Q: What does r2SCAN with HSE06 band edges give for Zr_{i} in cubic barium zirconate (Pm-3m) (remark: further charges may be stable)?
A: The zero-phonon line energy E_ZPL for capture of a hole by the defect with charge +3 is 3.82 eV, the Franck–Condon shift for hole capture at charge +3 is 1.06 eV, the mean phonon energy of the q → q + 1 hole-capture transition with q = +3 is 63 meV, the lower bound on the electron–phonon coupling strength (Huang–Rhys S) for hole capture at defect charge +3 is 16.7, the classical barrier for nonradiative hole capture in charge state +3 is 1.81 eV and the emission peak energy for radiative hole capture in charge state +3 is 2.76 eV.

Q: What does HSE06 hybrid DFT give for the (001) surface of InAlSb2 (P-4m2) (ending in half a plane of In over Sb, from the bulk band edges)?
A: The E_vac − E_VBM is 4.67 eV.

Task: estimate the r2SCAN meta-GGA result for the (110) facet of tetragonal pentatungsten trisilicide (I4/mcm) (outermost layer a half-occupied layer of Si, subsurface 2 W).
Answer: isotropic surface stress f (tensile positive) 4.5 N/m

Q: What does r2SCAN meta-GGA give for the (010) facet of monoclinic AsCl2Pr3S5 (Cc) (outermost layer 2 Cl, subsurface 3 Pr, As and 2 S, from the bulk band edges) (remark: 4f levels left out)?
A: The electron affinity is 3.26 eV.

Task: estimate the r2SCAN meta-GGA result for V_{Mg}[0] in rutile magnesium fluoride (Mg-rich limit).
Answer: unrelaxed E_form 14.62 eV and change in net magnetisation 2 μB

Task: estimate the r2SCAN meta-GGA result for the (010) surface of Cu2CdSnSe3S (Cm) (ending in half a plane of Cu2Se2 over CdSnSeS).
Answer: outward displacement of the outermost Cu atoms relative to the slab centre -0.71 Å and outward displacement of the outermost Se atoms relative to the slab centre 0.30 Å

Q: What does r2SCAN with HSE06 band edges give for V_{B} in tetragonal AlBCu2Se4 (I-4) (remark: further charges may be stable)?
A: The number of unpaired electrons per defect of charge 0 is 1, the number of unpaired electrons per defect of charge -1 is 2, the number of unpaired electrons per defect of charge -2 is 1 and the number of unpaired electrons per defect of charge -3 is 0.00.

Q: What does r2SCAN with HSE06 band edges give for Te vacancy in Cu2Ga2TeS3 (C2) (remark: further charges may be stable)?
A: The FWHM at room temperature of the luminescence from hole capture by a centre of charge -1 is 0.30 eV.

Q: What does HSE06 hybrid DFT give for the V_{Ga}-F_{N} associate in gallium nitride?
A: The net magnetic moment of the defect with charge 0 is 1 μB and the net magnetic moment of the defect with charge -1 is 0 μB.

Task: estimate the r2SCAN with HSE06 band edges result for interstitial Al in ZrO2 (P42/nmc) (remark: further charges may be stable).
Answer: zero-phonon line energy E_ZPL for capture of a hole by the defect with charge +2 4.86 eV, Franck–Condon shift for hole capture at charge +2 1.02 eV, mean phonon energy of the q → q + 1 hole-capture transition with q = +2 71 meV, lower bound on the electron–phonon coupling strength (Huang–Rhys S) for hole capture at defect charge +2 14.3, classical barrier for nonradiative hole capture in charge state +2 3.61 eV and emission peak energy for radiative hole capture in charge state +2 3.84 eV

Task: estimate the r2SCAN+rVV10 with HSE06 band edges result for Sn_{Te} in orthorhombic O7STe2 (Pmn21) (remark: further charges may be stable).
Answer: FWHM at room temperature of the luminescence from hole capture by a centre of charge -2 0.71 eV

Q: What does HSE06 hybrid DFT give for H_{i} in triclinic Bi3O7Sb (P-1)?
A: The ε(+1/-1) − E_v is 2.87 eV and the E_c − ε(+1/-1) is 0.66 eV.

Q: What does r2SCAN meta-GGA give for the (114) facet of orthorhombic Ag3MgZn4 (Immm) (outermost layer Ag3MgZn4, subsurface Ag3MgZn4)?
A: The electron work function is 4.44 eV.

Task: estimate the HSE06 hybrid DFT result for O vacancy in BaAl2Ge2O8 (C2/c) (site 8f at 0.05 0.12 0.99) (remark: further charges may be stable).
Answer: ε(+2/0) − E_v 2.59 eV and E_c − ε(+2/0) 3.33 eV

Task: estimate the r2SCAN with HSE06 band edges result for Cr_{Zn} in tetragonal zinc cyanamide (I-42d) (equilibrated with the crystal's decomposition phases).
Answer: defect formation enthalpy with the Fermi energy at midgap 2.10 eV

Q: What does r2SCAN meta-GGA give for the (001) surface of Gd2Si2O7 (P-1) (ending in O over O and O, from the bulk band edges)?
A: The E_vac − E_VBM is 7.14 eV.

Q: What does r2SCAN+rVV10 give for the (11-1) facet of triclinic Ag2BaGeS3Se (P1) (outermost layer Ag, subsurface SeS, from the bulk band edges)?
A: The electron affinity is 3.79 eV.

Task: estimate the r2SCAN meta-GGA result for the (10-12) surface of BaGa(BO3)F2 (P63/m) (ending in F (out of OF) over O (out of OF) and F, from the bulk band edges).
Answer: E_vac − E_VBM 8.09 eV

Q: What does r2SCAN+rVV10 with HSE06 band edges give for Cl_{O} in monoclinic C18H32CdN6O8 (C2) (direct coordinates 0.07 0.29 0.31, Wyckoff symbol 4c)?
A: The ε(+1/0) − E_v is 3.06 eV, the E_c − ε(+1/0) is 3.22 eV, the ε(0/-1) − E_v is 4.42 eV and the E_c − ε(0/-1) is 1.86 eV.

Task: estimate the HSE06 hybrid DFT result for S_{P} in tetragonal BeLiP (P4/nmm).
Answer: ε(+1/0) − E_v 1.75 eV and E_c − ε(+1/0) 0.02 eV

Q: What does r2SCAN with HSE06 band edges give for Be on B's site in PKU-5 (Al4B6O15) (site 9b at 0.18 0.04 0.31, in the growth that favours it most) (remark: further charges may be stable)?
A: The defect formation enthalpy with the Fermi energy at midgap is 0.39 eV.

Q: What does HSE06 hybrid DFT give for the Y_{Hf}-La_{Hf} associate in tetragonal hafnium silicate (I41/amd) (remark: shallow levels aren't counted)?
A: The lowest charge at which the defect is stable is -2 e.

Task: estimate the HSE06 hybrid DFT result for the Si_{Hf}-Al_{Hf} associate in baddeleyite-type hafnium oxide (remark: some electrons of Al_Hf–Si_Hf(-3) may be the host's own).
Answer: ε(-1/-3) − E_v 5.25 eV and E_c − ε(-1/-3) 0.44 eV

Task: estimate the r2SCAN meta-GGA result for the (010) facet of monoclinic platinum pyrophosphate (P21/c) (outermost layer a half-occupied layer of Pt, subsurface O).
Answer: averaged surface energy E_surf 1.23 J m-2 and directionally averaged mean tensile surface stress f -0.2 N/m